First-principles data

| Crystal | Space group | Case | Method | Remark | Result |
|---|---|---|---|---|---|
| 4H-SiC | - | C-site vacancy complexed with Si-site P, 4H polytype, charge 0, spin 1/2, on the quasi-cubic site of C and the quasi-cubic site of Si, about Cs symmetry, nucleus: P with 3 C at 1.85 to 1.86 Å, part of the defect, 3.13 Å from the atom with the most spin | r²SCAN on HSE06 geometries | - | net spin on the atom (in its Voronoi cell) 0.027 electrons |
| diamond cubic Si | Fd-3m | Cd on Si's site, charge -1, spin 1/2, about Cs symmetry, nucleus: Si with 3 Si at 2.32 to 2.33 Å and 1 Cd at 2.61 Å, with the most spin | PBEsol on HSE06 geometries | sensitive to the k-mesh | net spin on the atom (in its Voronoi cell) 0.245 electrons |
| baddeleyite-type HfO2 | - | Hf-site Mo, charge -3, spin 1/2, about C1 symmetry, nucleus: Hf with 7 O at 2.04 to 2.26 Å, 3.82 Å from the atom with the most spin | PBEsol on HSE06 geometries | this charge is never the stable one | net spin on the atom (in its Voronoi cell) 0.004 electrons |
| beta-Si3N4 | - | Si-site Ta, charge 0, spin 1/2, about Cs symmetry, nucleus: Si with 4 N at 1.73 to 1.74 Å, 4.59 Å from the atom with the most spin | PBEsol on HSE06 geometries | - | net spin on the atom (in its Voronoi cell) 0.009 electrons |
| alpha-quartz SiO2 | P3221, no. 154 | interstitial F complexed with Si-site Sn, charge 0, spin 1/2, about C1 symmetry, nucleus: Si with 4 O at 1.59 to 1.68 Å, 1.68 Å from the atom with the most spin | HSE06 hybrid DFT | HSE06, which gave the structure, may spread the hole too far | net spin on the atom (in its Voronoi cell) -0.002 electrons; net s spin on the atom (in its PAW sphere) -0.003 electrons; net p spin on the atom (in its PAW sphere) -0.006 electrons; net d spin on the atom (in its PAW sphere) 0.002 electrons |